Computed values

Crystal  Space group  Case  Functional  Remark  Result
alpha-Al2O3  R-3c  Cl on O's site next to Si on Al's site, in its lowest form at each charge  HSE06  the pair may not be bound; its two charges lie on unlike sites or axes; not checked against measurements  (+2/0) charge transition level above the VBM at -1.5% hydrostatic volume change 6.211 eV; (+2/0) charge transition level above the VBM at +1.5% hydrostatic volume change 6.002 eV; defect level E(+2/0) − E_v, (001) biaxial strain of -2% 6.303 eV; defect level E(+2/0) − E_v, (001) biaxial strain of +2% 5.672 eV; thermodynamic transition level (+2/0) relative to the valence band maximum, uniaxial stress along [100] giving -1% strain, energetically preferred orientation 6.134 eV; thermodynamic transition level (+2/0) relative to the valence band maximum, uniaxial stress along [100] giving +1% strain, energetically preferred orientation 6.021 eV
hafnon (HfSiO4)  -  P_Si–N_O center, lowest-energy configuration for each charge state  HSE06  the supercell may bias an open shell's anisotropy; not checked against measurements  (+1/0) charge transition level above the VBM at -1.5% hydrostatic volume change 1.678 eV; (+1/0) charge transition level above the VBM at +1.5% hydrostatic volume change 1.723 eV; defect level E(+1/0) − E_v, (001) biaxial strain of -2% 1.660 eV; defect level E(+1/0) − E_v, (001) biaxial strain of +2% 1.718 eV; thermodynamic transition level (+1/0) relative to the valence band maximum, uniaxial stress along [100] giving -1% strain, energetically preferred orientation 1.704 eV; thermodynamic transition level (+1/0) relative to the valence band maximum, uniaxial stress along [100] giving +1% strain, energetically preferred orientation 1.718 eV
monoclinic ZrO2  P21/c  Ta on Zr's site next to a vacancy of O, in its lowest form at each charge  HSE06  the supercell may bias an open shell's anisotropy; not checked against measurements  (0/-1) charge transition level above the VBM at -1.5% hydrostatic volume change 4.919 eV; (0/-1) charge transition level above the VBM at +1.5% hydrostatic volume change 4.913 eV; defect level E(0/-1) − E_v, (001) biaxial strain of -2% 5.113 eV; defect level E(0/-1) − E_v, (001) biaxial strain of +2% 4.776 eV; Fermi level above E_V at which the stable charge state changes between 0 and -1, at -1% strain under uniaxial stress along [100] 4.940 eV; Fermi level above E_V at which the stable charge state changes between 0 and -1, at +1% strain under uniaxial stress along [100] 4.874 eV
diamond cubic Si  Fd-3m  Pt_Si–Ga_Si center, lowest-energy configuration for each charge state  HSE06  the spin is unsure  (0/-1) charge transition level above the VBM at -1.5% hydrostatic volume change 0.743 eV; (0/-1) charge transition level above the VBM at +1.5% hydrostatic volume change 0.761 eV; defect level (0/-1) above E_v with -2% biaxial strain in the (001) plane, in the energetically preferred orientation 0.538 eV; defect level (0/-1) above E_v with +2% biaxial strain in the (001) plane, in the energetically preferred orientation 0.526 eV; thermodynamic transition level (0/-1) relative to the valence band maximum, uniaxial stress along [110] giving -1% strain, energetically preferred orientation 0.648 eV; thermodynamic transition level (0/-1) relative to the valence band maximum, uniaxial stress along [110] giving +1% strain, energetically preferred orientation 0.656 eV
baddeleyite-type HfO2  -  Nb_Hf–F_O center, lowest-energy configuration for each charge state  HSE06  the supercell may bias an open shell's anisotropy; not checked against measurements  (+1/0) charge transition level above the VBM at -1.5% hydrostatic volume change 4.157 eV; (+1/0) charge transition level above the VBM at +1.5% hydrostatic volume change 4.034 eV; defect level E(+1/0) − E_v, (001) biaxial strain of -2% 4.204 eV; defect level E(+1/0) − E_v, (001) biaxial strain of +2% 4.005 eV; Fermi level above E_V at which the stable charge state changes between +1 and 0, at -1% strain under uniaxial stress along [100] 4.136 eV; Fermi level above E_V at which the stable charge state changes between +1 and 0, at +1% strain under uniaxial stress along [100] 4.037 eV
ZrSiO4  I41/amd  P on Si's site next to a vacancy of O, in its lowest form at each charge  HSE06  the spin is unsure; the supercell may bias an open shell's anisotropy; not checked against measurements  (0/-1) charge transition level above the VBM at -1.5% hydrostatic volume change 5.593 eV; (0/-1) charge transition level above the VBM at +1.5% hydrostatic volume change 5.606 eV; defect level E(0/-1) − E_v, (001) biaxial strain of -2% 5.515 eV; defect level E(0/-1) − E_v, (001) biaxial strain of +2% 5.656 eV; thermodynamic transition level (0/-1) relative to the valence band maximum, uniaxial stress along [100] giving -1% strain, energetically preferred orientation 5.579 eV; thermodynamic transition level (0/-1) relative to the valence band maximum, uniaxial stress along [100] giving +1% strain, energetically preferred orientation 5.612 eV
wurtzite BeO  -  Vac_O–Li_Be center, lowest-energy configuration for each charge state  HSE06  not checked against measurements  (0/-1) charge transition level above the VBM at -1.5% hydrostatic volume change 4.909 eV; (0/-1) charge transition level above the VBM at +1.5% hydrostatic volume change 4.990 eV; defect level E(0/-1) − E_v, (001) biaxial strain of -2% 4.872 eV; defect level E(0/-1) − E_v, (001) biaxial strain of +2% 4.923 eV; thermodynamic transition level (0/-1) relative to the valence band maximum, uniaxial stress along [100] giving -1% strain, energetically preferred orientation 4.936 eV; thermodynamic transition level (0/-1) relative to the valence band maximum, uniaxial stress along [100] giving +1% strain, energetically preferred orientation 4.950 eV
c-BN  -  Si_B–S_N center, lowest-energy configuration for each charge state  HSE06  the pair may not be bound; not checked against measurements  (+1/0) charge transition level above the VBM at -1.5% hydrostatic volume change 4.799 eV; (+1/0) charge transition level above the VBM at +1.5% hydrostatic volume change 4.643 eV; defect level (+1/0) above E_v with -2% biaxial strain in the (001) plane, in the energetically preferred orientation 4.435 eV; defect level (+1/0) above E_v with +2% biaxial strain in the (001) plane, in the energetically preferred orientation 4.223 eV; thermodynamic transition level (+1/0) relative to the valence band maximum, uniaxial stress along [110] giving -1% strain, energetically preferred orientation 4.596 eV; thermodynamic transition level (+1/0) relative to the valence band maximum, uniaxial stress along [110] giving +1% strain, energetically preferred orientation 4.529 eV
wurtzite AlN  P63mc  Y on Al's site next to interstitial N, in its lowest form at each charge  HSE06  not checked against measurements  (+1/0) charge transition level above the VBM at -1.5% hydrostatic volume change 1.792 eV; (+1/0) charge transition level above the VBM at +1.5% hydrostatic volume change 1.834 eV; defect level E(+1/0) − E_v, (001) biaxial strain of -2% 1.994 eV; defect level E(+1/0) − E_v, (001) biaxial strain of +2% 1.628 eV; thermodynamic transition level (+1/0) relative to the valence band maximum, uniaxial stress along [100] giving -1% strain, energetically preferred orientation 1.903 eV; thermodynamic transition level (+1/0) relative to the valence band maximum, uniaxial stress along [100] giving +1% strain, energetically preferred orientation 1.807 eV
4H-SiC  -  Vac_C–Mg_Si center, lowest-energy configuration for each charge state  HSE06  its two charges lie on unlike sites or axes; not checked against measurements  (+1/0) charge transition level above the VBM at -1.5% hydrostatic volume change 0.376 eV; (+1/0) charge transition level above the VBM at +1.5% hydrostatic volume change 0.374 eV; defect level E(+1/0) − E_v, (001) biaxial strain of -2% 0.387 eV; defect level E(+1/0) − E_v, (001) biaxial strain of +2% 0.226 eV; thermodynamic transition level (+1/0) relative to the valence band maximum, uniaxial stress along [100] giving -1% strain, energetically preferred orientation 0.365 eV; thermodynamic transition level (+1/0) relative to the valence band maximum, uniaxial stress along [100] giving +1% strain, energetically preferred orientation 0.325 eV
ordered Hf0.5Zr0.5O2  Pc  Ta_Hf–N_O center, atomically ordered alloy, global-minimum geometry for each charge state q  HSE06  the supercell may bias an open shell's anisotropy; not checked against measurements  (0/-1) charge transition level above the VBM at -1.5% hydrostatic volume change 5.078 eV; (0/-1) charge transition level above the VBM at +1.5% hydrostatic volume change 4.962 eV; defect level E(0/-1) − E_v, (001) biaxial strain of -2% 5.087 eV; defect level E(0/-1) − E_v, (001) biaxial strain of +2% 4.923 eV; Fermi level above E_V at which the stable charge state changes between 0 and -1, at -1% strain under uniaxial stress along [100] 4.993 eV; Fermi level above E_V at which the stable charge state changes between 0 and -1, at +1% strain under uniaxial stress along [100] 5.041 eV
cubic Sc2O3  -  Zr_Sc–N_O center, lowest-energy configuration for each charge state  HSE06  the supercell may bias an open shell's anisotropy; not checked against measurements  (+1/0) charge transition level above the VBM at -1.5% hydrostatic volume change 1.636 eV; (+1/0) charge transition level above the VBM at +1.5% hydrostatic volume change 1.658 eV; defect level (+1/0) above E_v with -2% biaxial strain in the (001) plane, in the energetically preferred orientation 1.619 eV; defect level (+1/0) above E_v with +2% biaxial strain in the (001) plane, in the energetically preferred orientation 1.607 eV; thermodynamic transition level (+1/0) relative to the valence band maximum, uniaxial stress along [110] giving -1% strain, energetically preferred orientation 1.630 eV; thermodynamic transition level (+1/0) relative to the valence band maximum, uniaxial stress along [110] giving +1% strain, energetically preferred orientation 1.635 eV